* UV3O10 [P-1]: r2SCAN+U V/N 12.2 Å^3/atom
* LaScIr [P4/nmm]: DFT-r2SCAN V/N 23.8 Å^3/atom
* CrFeRu2 [Amm2]: DFT-r2SCAN V/N 12.9 Å^3/atom
* AmCm3Zr4O14 [R-3m]: DFT-r2SCAN V/N 13.8 Å^3/atom